Computed values

LDA gives the (001) monoclinic Al1 Ga2 O6 Sc1 surface (C2/c) (7.7 Å film) an electron affinity of 4.4 eV.
HSE06 gives neutral interstitial cadmium in tetragonal Cd2 Mg1 Se4 Zn1 (P-42m) (32-atom cell) a calculated widest gap near the Fermi level of 1.273 eV and a calculated gap between filled and empty levels of 1.156 eV.
r2SCAN predicts that Sc9Al3N2 (P-3m1) has a density of states within about 0.4 eV of the Fermi level of 0.763 states/eV per atom.
PBEsol predicts that rhombohedral Co1 Fe4 Ga2 (R-3m) has a lowest optical phonon at the zone centre (negative if imaginary) of 144.6 cm⁻¹.
r²SCAN+D3(BJ)-ATM predicts that the (100) tetragonal Ga2 O1 Sc4 surface (I4/mmm) (8.4 Å film) has a surface energy of 1.6 J/m².
HISS gives the (010) orthorhombic Ge1 Ni5 surface (Cmmm) (20.7 Å film) (remark: doubtful: the cells may be in different spin or electronic states, so their differences needn't come from the stated change) a magnetic moment of 0.5 μB per atom.
r2SCAN gives Pd5Ag3 (Fmmm) a density of states within about 0.2 eV of the Fermi level of 0.669 states/eV per atom.
r²SCAN+D3(BJ) predicts that trigonal Hg2 Mg1 Te3 (P3m1) has a calculated gap between filled and empty levels of 0.190 eV.